Calculations on polar orthorhombic (Pca21) ZrO2 with Ce on 12.5% of the cation sites, with the dopants clustered on neighbouring sites (stress-free, Zr28Ce4O64 cell, uniform polarization reversal with oxygen crossing the cation planes, through Pbcm) with LDA (remark: not checked against measurements) yield an energy barrier for polarization reversal of 134.1 meV per formula unit, a ΔE(reversed − initial), same dopant site occupancy of 0.1 meV per formula unit and a switched charge density along c divided by two (P_s) of 72.2 μC cm⁻². Calculations on w-ZnO:Cd with Cd at 25% of cation sites (stress-free, one quasi-random Zn36Cd12O48 cell, uniform polarization reversal through the layered hexagonal structure) with LDA (remark: not checked against measurements) yield an energy barrier for polarization reversal of 108.9 meV per formula unit, a ΔE(reversed − initial), same dopant site occupancy of 0.7 meV per formula unit and a switched charge density along c divided by two (P_s) of 82.1 μC cm⁻². With r2SCAN+rVV10, we obtain for wurtzite GaN doped with 50% Sc on the cation sites, with the dopants aligned in continuous columns along the c axis (stress-free, Ga24Sc24N48 cell, uniform polarization reversal through the layered hexagonal structure) (remark: not checked against measurements) an energy barrier for polarization reversal of 84.6 meV per formula unit and a ΔE(reversed − initial), same dopant site occupancy of -0.1 meV per formula unit. With r2SCAN+rVV10, we obtain for the wurtzite polymorph of AlN ((0001) film at -1% biaxial strain, uniform polarization reversal through the layered hexagonal structure) (remark: not checked against measurements) an energy barrier for polarization reversal of 519.0 meV per formula unit. With HSE06 on r2SCAN+rVV10 geometries, we obtain for polar orthorhombic (Pca21) HfO2 with uncompensated vacancies on 3.12% of the O sites (stress-free, Hf32O62 cell, uniform polarization reversal with oxygen crossing the cation planes, through Pbcm) (remark: not checked against measurements) an energy barrier for polarization reversal of 181.4 meV per formula unit. With PBEsol, we obtain for Ca-substituted polar orthorhombic HfO2 with Ca on 6.25% of cation sites and 3.12% of the O sites vacant to compensate it (stress-free, one quasi-random Hf30Ca2O62 cell, lowest unconstrained path found for polarization reversal in 32 formula units) (remark: not checked against measurements) an energy barrier for polarization reversal of 28.0 meV per formula unit. Calculations on Gd-substituted polar orthorhombic Hf0.5Zr0.5O2 with Gd on 6.25% of cation sites and 1.56% of the O sites vacant to compensate it ((111) film at +3% biaxial strain, one quasi-random Hf15Zr15Gd2O63 cell, lowest unconstrained path found for polarization reversal in 32 formula units) with r²SCAN (remark: not checked against measurements) yield an energy barrier for polarization reversal of 9.9 meV per formula unit. With r2SCAN+rVV10, we obtain for w-AlN:Cr with Cr at 4.17% of cation sites (stress-free, one quasi-random Al46Cr2N48 cell, lowest unconstrained path found for polarization reversal in 48 formula units) (remark: not checked against measurements) an energy barrier for polarization reversal of 95.2 meV per formula unit. Calculations on w-AlN:In with In at 33.3% of cation sites ((0001) film at -3% biaxial strain, one quasi-random Al32In16N48 cell, lowest unconstrained path found for polarization reversal in 48 formula units) with LDA (remark: not checked against measurements) yield an energy barrier for polarization reversal of 105.4 meV per formula unit. With PBEsol, we obtain for polar orthorhombic (Pca21) Hf0.5Zr0.5O2 with Ga on 6.25% of the cation sites and compensating vacancies on 1.56% of the O sites ((001) film at -1% biaxial strain, one quasi-random Hf15Zr15Ga2O63 cell, uniform polarization reversal with the polar and spacer layers swapping roles) (remark: not checked against measurements) an energy barrier for polarization reversal of 44.6 meV per formula unit, a ΔE(reversed − initial), same dopant site occupancy of 24.4 meV per formula unit and a switched charge density along c divided by two (P_s) of 49.2 μC cm⁻². Calculations on polar orthorhombic (Pca21) HfO2 with Zr on 75% of the cation sites, with the dopants filling adjacent cation planes in turn, normal to the polar phase's c axis (stress-free, Zr24Hf8O64 cell, uniform polarization reversal with oxygen crossing the cation planes, through Pbcm) with PBEsol (remark: not checked against measurements) yield an energy barrier for polarization reversal of 143.8 meV per formula unit, a ΔE(reversed − initial), same dopant site occupancy of 0.0 meV per formula unit and a switched charge density along c divided by two (P_s) of 66.6 μC cm⁻². With LDA, we obtain for Ti-doped polar orthorhombic ZrO2 (Pca2₁) with Ti on 6.25% of cation sites ((001) film at +3% biaxial strain, one quasi-random Zr30Ti2O64 cell, uniform polarization reversal with oxygen crossing the cation planes, through Pbcm) (remark: not checked against measurements) an energy barrier for polarization reversal of 129.1 meV per formula unit, a ΔE(reversed − initial), same dopant site occupancy of 0.2 meV per formula unit and a switched charge density along c divided by two (P_s) of 73.9 μC cm⁻². Calculations on polar orthorhombic (Pca21) ZrO2 with Sc on 6.25% of the cation sites and Ta on 6.25% of the cation sites (stress-free, one quasi-random Zr28Sc2Ta2O64 cell, uniform polarization reversal with the polar and spacer layers swapping roles) with HSE06 on r2SCAN+rVV10 geometries (remark: not checked against measurements; may be too low, as this method's own top may lie elsewhere; another path to the same state is lower) yield an energy barrier for polarization reversal of 40.7 meV per formula unit. With HSE06 on r2SCAN+rVV10 geometries, we obtain for Ge-doped polar orthorhombic (Pca2_1) ZrO2 with Ge on 3.12% of the cation sites and uncompensated vacancies on 1.56% of the O sites (stress-free, one quasi-random Zr31GeO63 cell, uniform polarization reversal with oxygen crossing the cation planes, through Pbcm) (remark: not checked against measurements) an energy barrier for polarization reversal of 157.4 meV per formula unit. With HSE06 on r2SCAN+rVV10 geometries, we obtain for polar orthorhombic (Pca21) Hf0.5Zr0.5O2 with Ga on 3.12% of the cation sites and Ta on 3.12% of the cation sites (stress-free, one quasi-random Hf15Zr15GaTaO64 cell, lowest unconstrained path found for polarization reversal in 32 formula units) (remark: not checked against measurements) an energy barrier for polarization reversal of 38.8 meV per formula unit. Calculations on Sn-doped polar orthorhombic (Pca2_1) Hf0.5Zr0.5O2 with Sn on 6.25% of the cation sites and uncompensated vacancies on 3.12% of the O sites (stress-free, one quasi-random Hf15Zr15Sn2O62 cell, uniform polarization reversal through the tetragonal structure) with r²SCAN (remark: not checked against measurements; the tetragonal structure is distorted) yield an energy barrier for polarization reversal of 61.3 meV per formula unit, a ΔE(reversed − initial), same dopant site occupancy of 57.0 meV per formula unit and a switched charge density along c divided by two (P_s) of 41.6 μC cm⁻². With r²SCAN, we obtain for polar orthorhombic (Pca21) Hf0.5Zr0.5O2 with V on 6.25% of the cation sites and N on 3.12% of the anion sites (stress-free, one quasi-random Hf15Zr15V2O62N2 cell, uniform polarization reversal with the polar and spacer layers swapping roles) (remark: not checked against measurements; another path to the same state is lower) an energy barrier for polarization reversal of 45.3 meV per formula unit. With r²SCAN, we obtain for Ti-doped polar orthorhombic Hf0.5Zr0.5O2 (Pca2₁) with Ti on 6.25% of cation sites (stress-free, one quasi-random Hf15Zr15Ti2O64 cell, uniform polarization reversal through the tetragonal structure) (remark: not checked against measurements) an energy barrier for polarization reversal of 56.6 meV per formula unit, a ΔE(reversed − initial), same dopant site occupancy of 2.6 meV per formula unit and a switched charge density along c divided by two (P_s) of 50.7 μC cm⁻². Calculations on w-GaN:B with B at 20.8% of cation sites (stress-free, one quasi-random Ga38B10N48 cell, lowest unconstrained path found for polarization reversal in 48 formula units) with HSE06 on r2SCAN+rVV10 geometries (remark: not checked against measurements) yield an energy barrier for polarization reversal of 108.4 meV per formula unit. Calculations on Si-doped polar orthorhombic ZrO2 (Pca2₁) with Si on 6.25% of cation sites ((001) film at -3% biaxial strain, one quasi-random Zr30Si2O64 cell, uniform polarization reversal with oxygen crossing the cation planes, through Pbcm) with r²SCAN (remark: not checked against measurements) yield an energy barrier for polarization reversal of 133.1 meV per formula unit, a ΔE(reversed − initial), same dopant site occupancy of 0.3 meV per formula unit and a switched charge density along c divided by two (P_s) of 70.8 μC cm⁻². With PBEsol, we obtain for polar orthorhombic (Pca21) Hf0.5Zr0.5O2 with Bi on 18.8% of the cation sites and compensating vacancies on 4.69% of the O sites (stress-free, one quasi-random Hf13Zr13Bi6O61 cell, uniform polarization reversal with oxygen crossing the cation planes, through Pbcm) (remark: not checked against measurements) an energy barrier for polarization reversal of 127.6 meV per formula unit, a ΔE(reversed − initial), same dopant site occupancy of 16.9 meV per formula unit and a switched charge density along c divided by two (P_s) of 61.1 μC cm⁻². Calculations on wurtzite-type AlN with magnesium substituted on 16.7% and tantalum on 8.33% of the cation sites ((0001) film at -2% biaxial strain, one quasi-random Al36Mg8Ta4N48 cell, uniform polarization reversal through the layered hexagonal structure) with PBEsol (remark: not checked against measurements) yield an energy barrier for polarization reversal of 438.2 meV per formula unit, a ΔE(reversed − initial), same dopant site occupancy of 6.3 meV per formula unit and a switched charge density along c divided by two (P_s) of 136.6 μC cm⁻². With HSE06 on r2SCAN+rVV10 geometries, we obtain for Ba-substituted polar orthorhombic HfO2 with Ba on 3.12% of cation sites and 1.56% of the O sites vacant to compensate it ((001) film at -1% biaxial strain, one quasi-random Hf31BaO63 cell, uniform polarization reversal with oxygen crossing the cation planes, through Pbcm) (remark: not checked against measurements) an energy barrier for polarization reversal of 173.7 meV per formula unit. With HSE06 on r2SCAN+rVV10 geometries, we obtain for HfO2 (polar orthorhombic, Pca2_1) co-doped with Gd on 6.25% and Ti on 3.12% of cation sites, with charge-compensating vacancies on 1.56% of the O sublattice (stress-free, one quasi-random Hf29Gd2TiO63 cell, uniform polarization reversal with oxygen crossing the cation planes, through Pbcm) (remark: not checked against measurements) an energy barrier for polarization reversal of 175.4 meV per formula unit. Calculations on polar orthorhombic (Pca21) ZrO2 with Ga on 6.25% of the cation sites and Nb on 6.25% of the cation sites (stress-free, one quasi-random Zr28Ga2Nb2O64 cell, lowest unconstrained path found for polarization reversal in 32 formula units) with HSE06 on r2SCAN+rVV10 geometries (remark: not checked against measurements) yield an energy barrier for polarization reversal of 12.7 meV per formula unit. Calculations on Ge-doped polar orthorhombic Hf0.25Zr0.75O2 (Pca2₁) with Ge on 6.25% of cation sites (stress-free, one quasi-random Zr23Hf7Ge2O64 cell, uniform polarization reversal with oxygen crossing the cation planes, through Pbcm) with r²SCAN (remark: not checked against measurements) yield an energy barrier for polarization reversal of 168.2 meV per formula unit, a ΔE(reversed − initial), same dopant site occupancy of -0.1 meV per formula unit and a switched charge density along c divided by two (P_s) of 79.3 μC cm⁻². Calculations on Sn-doped polar orthorhombic HfO2 (Pca2₁) with Sn on 25% of cation sites (stress-free, one quasi-random Hf24Sn8O64 cell, uniform polarization reversal with oxygen crossing the cation planes, through Pbcm) with LDA (remark: not checked against measurements) yield an energy barrier for polarization reversal of 161.4 meV per formula unit, a ΔE(reversed − initial), same dopant site occupancy of 1.1 meV per formula unit and a switched charge density along c divided by two (P_s) of 73.2 μC cm⁻². With HSE06 on r2SCAN+rVV10 geometries, we obtain for polar orthorhombic (Pca21) HfO2 with In on 3.12% of the cation sites and Nb on 3.12% of the cation sites (stress-free, one quasi-random Hf30InNbO64 cell, uniform polarization reversal through the tetragonal structure) (remark: not checked against measurements) an energy barrier for polarization reversal of 71.7 meV per formula unit. Calculations on Ti-doped polar orthorhombic HfO2 (Pca2₁) with Ti on 6.25% of cation sites ((111) film at 0% biaxial strain, one quasi-random Hf30Ti2O64 cell, uniform polarization reversal with the polar and spacer layers swapping roles) with HSE06 on r2SCAN+rVV10 geometries (remark: not checked against measurements; may be too low, as this method's own top may lie elsewhere) yield an energy barrier for polarization reversal of 36.4 meV per formula unit. With PBEsol, we obtain for Ga-substituted polar orthorhombic ZrO2 with Ga on 6.25% of cation sites and 1.56% of the O sites vacant to compensate it (stress-free, one quasi-random Zr30Ga2O63 cell, uniform polarization reversal with oxygen crossing the cation planes, through Pbcm) (remark: not checked against measurements) an energy barrier for polarization reversal of 126.0 meV per formula unit, a ΔE(reversed − initial), same dopant site occupancy of 8.4 meV per formula unit and a switched charge density along c divided by two (P_s) of 70.9 μC cm⁻². Calculations on polar orthorhombic (Pca21) HfO2 with Ca on 3.12% of the cation sites and compensating vacancies on 1.56% of the O sites ((111) film at +2% biaxial strain, one quasi-random Hf31CaO63 cell, uniform polarization reversal with the polar and spacer layers swapping roles) with r2SCAN+rVV10 (remark: not checked against measurements; another path to the same state is lower) yield an energy barrier for polarization reversal of 68.7 meV per formula unit. Calculations on Sc-substituted polar orthorhombic Hf0.5Zr0.5O2 with Sc on 6.25% of cation sites and 1.56% of the O sites vacant to compensate it ((001) film at -3% biaxial strain, one quasi-random Hf15Zr15Sc2O63 cell, uniform polarization reversal with oxygen crossing the cation planes, through Pbcm) with r2SCAN+rVV10 (remark: not checked against measurements) yield an energy barrier for polarization reversal of 108.0 meV per formula unit, a ΔE(reversed − initial), same dopant site occupancy of 2.5 meV per formula unit and a switched charge density along c divided by two (P_s) of 65.4 μC cm⁻².